According to harmonic transition-state theory on RPBE//rev-vdW-DF2, the reaction MoOF4* → MoOF3* + F* on Mo(111) (remark: it probably has a faster way to split) has a log10 of the rate constant of the forward reaction in s⁻¹ at 200 °C of 11.8, a log10 of the rate constant of the forward reaction in s⁻¹ at 300 °C of 12.0, a log10 of the rate constant of the forward reaction in s⁻¹ at 400 °C of 12.2, a 300 °C reverse rate constant per site at unit coverages, log10(k/s⁻¹) of 0.2 and a log10 of the fraction of gas-phase collisions with the surface that lead to reaction at 300 °C of 0.0.